Simulation summary

According to r²SCAN, MoSiC<sub>2</sub> (space group P6<sub>3</sub>mc) (remark: doubtful: it includes the strain energy of another functional's geometry) has a formation energy of 0.23 eV/atom. At the MACE-MPA-0 (machine-learned potential) level, In<sub>2</sub>TeP (space group Imma) shows a formation energy of -0.08 eV/atom. According to SevenNet-l3i5 (machine-learned potential), Sc<sub>2</sub>In<sub>3</sub>AlN<sub>6</sub> (space group Pm) has a formation energy of -0.63 eV/atom. At the r²SCAN level, FeMn<sub>2</sub>Ni (space group P4/mmm) (remark: not the ground state; doubtful: it includes the strain energy of another functional's geometry) shows a formation energy of 0.19 eV/atom.